## Ag₂HgSnS₂Se₂ (Amm2)
PBEsol results
calculated electronic band gap: 0.00 eV

## orthorhombic germanium(II) selenide, +1.5% axial strain along [010] at fixed cross-section
r2SCAN+rVV10 results
calculated electronic band gap: 1.17 eV
measured: unstrained GeSe (orthorhombic, Pnma): band gap = 1.16 eV

## Cd₄HgZnTe₆ (P3m1)
SG4 results
calculated electronic band gap: 0.32 eV

## Sc₂Bi₂TeSe (P4mm), (100)-plane biaxial strain: -1%
HSE06 results
calculated electronic band gap: 0.00 eV

## TaNiPt (C2/m)
r2SCAN results
calculated electronic band gap: 0.00 eV

## SnIBr₂ (C2/m)
GW (G0W0 from r2SCAN) results
calculated electronic band gap: 4.18 eV

## VTe₂ (vanadium(IV) telluride) (P6₃mc), pressure: 2 GPa
HSE06 results
calculated electronic band gap: 0.00 eV

## LuScMn₄C₄ (F222), (001)-plane biaxial strain: +3.6%
HSE06 results
calculated electronic band gap: 0.00 eV

## SiSe₂ (silicon(IV) selenide) (P3̄m1)
HISS results
calculated electronic band gap: 1.23 eV
measured: SiSe2 (phase not stated): band gap = 2.4 eV

## anti-CdI2-type ditantalum carbide, (101̄0)-plane biaxial strain: -3%
PBEsol results
calculated electronic band gap: 0.00 eV
measured: unstrained Ta2C (P-3m1): band gap = 0 eV (a metal, no gap)

## NiCu₂ (Cmcm)
HSE06 results
calculated electronic band gap: 0.00 eV

## Ir₆Al₅Si (Cmmm)
HSE06 results
calculated electronic band gap: 0.00 eV